Simulation summary

ordered Hf<sub>0.5</sub>Zr<sub>0.5</sub>O<sub>2</sub> (Pc), N in an interstitial position, total magnetic moment 0 μB for q = -1 and 1 μB for q = -2 by r2SCAN (remark: one charge is never the lowest (negative U); such values missed their lab check) => ΔE<sub>rel</sub> at q = -1, initial geometry q = -2 2.62 eV, mean number of phonons emitted (Huang–Rhys factor) on relaxing in charge state -1 from the charge -2 geometry 45, effective mode energy in charge state -1, one-dimensional -1/-2 configuration coordinate 56 meV, effective mode energy in charge state -2, one-dimensional -1/-2 configuration coordinate 42 meV